First-principles data

Task: estimate the rev-vdW-DF2//r2SCAN+rVV10 result for the etch step F2(g) → F (on a further Si) + F (on its neighbour Si and a further Si), with the surface's Si-Si parted (the first reaction of F2 near the Si-Si back bond of (*Si)2SiF2; once the site has reacted with 1 F2) on Si(111) with one F on each top Si atom (1.15 nm² cell) (remark: not checked against measurements; an adsorbed atom starts beneath the surface).
Answer: ΔE_ads before reaction (negative if bound) -0.08 eV and reaction energy referenced to the separated reactants -5.34 eV